Calculated properties

NbBiO₄ (C2/c); r2SCAN shifted to the HSE06 gap+SOC; long-wavelength refractive index: 2.46; high-frequency dielectric constant: 6.06; refractive index at 589 nm: 2.59; double refraction at long wavelengths: 0.163; birefringence Δn at 589 nm: 0.217; Abbe value: 15
BaAg6O4 (Pnna); r2SCAN shifted to the HSE06 gap; long-wavelength refractive index: 2.44; high-frequency dielectric constant: 5.94; refractive index at 589 nm: 2.66; double refraction at long wavelengths: 0.014; birefringence Δn at 589 nm: 0.028; direct absorption onset at α = 1 μm⁻¹: 2.43 eV
GaFeF₅ (C2/m); r2SCAN+U shifted to the HSE06 gap; long-wavelength refractive index: 1.48; high-frequency dielectric constant: 2.20; refractive index at 589 nm: 1.49; double refraction at long wavelengths: 0.011; birefringence Δn at 589 nm: 0.011; Abbe value: 72
Al₃AgTl₂F₁₂ (R-3m); r2SCAN shifted to the HSE06 gap; long-wavelength refractive index: 1.56; high-frequency dielectric constant: 2.44; refractive index at 589 nm: 1.58; double refraction at long wavelengths: 0.003; birefringence Δn at 589 nm: 0.004; Abbe value: 57
C₁₃H₁₈N₂O₅ (P2₁); r2SCAN+rVV10 shifted to the HSE06 gap; long-wavelength refractive index: 1.66; high-frequency dielectric constant: 2.76; refractive index at 589 nm: 1.69; double refraction at long wavelengths: 0.165; birefringence Δn at 589 nm: 0.186; Abbe value: 35
PuMgCsSe₃ (Cmcm); r2SCAN+rVV10 shifted to the HSE06 gap; long-wavelength refractive index: 2.09; high-frequency dielectric constant: 4.38; refractive index at 589 nm: 2.17; double refraction at long wavelengths: 0.144; birefringence Δn at 589 nm: 0.178; Abbe value: 19
OsCd₂K₃O₆ (C2/m); r2SCAN shifted to the HSE06 gap; long-wavelength refractive index: 2.12; high-frequency dielectric constant: 4.50; refractive index at 589 nm: 2.31; double refraction at long wavelengths: 0.314; birefringence Δn at 589 nm: 0.553; direct absorption onset at α = 1 μm⁻¹: 2.56 eV
TaTi₂YO₈ (C2/m); r2SCAN shifted to the HSE06 gap; long-wavelength refractive index: 2.19; high-frequency dielectric constant: 4.78; refractive index at 589 nm: 2.26; double refraction at long wavelengths: 0.184; birefringence Δn at 589 nm: 0.199; Abbe value: 24
SnAg₂CaS₄ (I222); r2SCAN shifted to the HSE06 gap; long-wavelength refractive index: 2.44; high-frequency dielectric constant: 5.96; refractive index at 589 nm: 2.63; double refraction at long wavelengths: 0.148; birefringence Δn at 589 nm: 0.196; direct absorption onset at α = 1 μm⁻¹: 2.56 eV
12R-PbI₂; r2SCAN shifted to the HSE06 gap+SOC; long-wavelength refractive index: 2.57; high-frequency dielectric constant: 6.60; refractive index at 589 nm: 2.99; double refraction at long wavelengths: 0.086; birefringence Δn at 589 nm: 0.260; direct absorption onset at α = 1 μm⁻¹: 2.11 eV [measured: PbI2 (P-3m1): refractive index 2.7, electronic permittivity 6.1 (in the basal plane, infrared reflectivity)]
Li2AgBiBr6 (C2); r2SCAN shifted to the HSE06 gap+SOC; long-wavelength refractive index: 2.22; high-frequency dielectric constant: 4.92; refractive index at 589 nm: 2.42; double refraction at long wavelengths: 0.118; birefringence Δn at 589 nm: 0.201; Abbe value: 5.5
ordered In₀.₈₇₅Al₀.₁₂₅Sb (F-43m); r2SCAN+rVV10 shifted to the HSE06 gap; long-wavelength refractive index: 3.65; high-frequency dielectric constant: 13.3; refractive index at 589 nm: 4.90; direct absorption onset at α = 1 μm⁻¹: 0.66 eV; calculated absorption edge offset above E_g: 0.07 eV; direct absorption onset at α = 10 μm⁻¹: 1.86 eV
Ir₂Sr₃O₇ (P2/c); r2SCAN shifted to the HSE06 gap; long-wavelength refractive index: 3.69; high-frequency dielectric constant: 13.6; double refraction at long wavelengths: 1.440; birefringence Δn at 589 nm: 1.890; direct absorption onset at α = 1 μm⁻¹: 1.44 eV; calculated absorption edge offset above E_g: 0.09 eV
OsBr₃Cl (Cc); r2SCAN+rVV10 shifted to the HSE06 gap; long-wavelength refractive index: 3.06; high-frequency dielectric constant: 9.37; refractive index at 589 nm: 2.14; double refraction at long wavelengths: 1.163; birefringence Δn at 589 nm: 1.224; direct absorption onset at α = 1 μm⁻¹: 1.01 eV
K3CeV2O8 (P-3m1); r2SCAN+U shifted to the HSE06 gap; long-wavelength refractive index: 1.79; high-frequency dielectric constant: 3.20; refractive index at 589 nm: 1.82; double refraction at long wavelengths: 0.067; birefringence Δn at 589 nm: 0.071; direct absorption onset at α = 1 μm⁻¹: 5.65 eV
VMg₂NaF₈ (Cmmm); r2SCAN+U shifted to the HSE06 gap; long-wavelength refractive index: 1.42; high-frequency dielectric constant: 2.03; refractive index at 589 nm: 1.43; double refraction at long wavelengths: 0.041; birefringence Δn at 589 nm: 0.043; Abbe value: 82